Simulation summary

Formula & Symmetry & Functional & Volume [Å³/atom] \\
\hline
C12H16Cl2AuN4O2 & P-1, triclinic & rVV10 & 10.0 \\
BeCd3S2Se2 & R3m & HSE06 & 24.2 \\